Simulation summary

BEEF-vdW run on Pt4Cu2Al9 (P3m1) finished: density of states within about 0.4 eV of the Fermi energy = 0.204 states/eV per atom
PBEsol run on wolframite-type MgWO4 (P2/c), Co substituting for Mg, 1 in 8 finished: total magnetic moment per cell = 3 μB, highest spin moment of any atom = 2.482 μB
HSE06 run on pyrite-type PtN2 finished: theoretical largest E_g near the Fermi energy = 2.478 eV, theoretical energy gap between occupied and unoccupied states = 2.478 eV
r2SCAN run on CaYPd8B2 (P-31m), neutral B antisite on the Pd site (BPd) (13-fold site), 36-atom cell, from the pure elements finished: energy of formation = 1.8 eV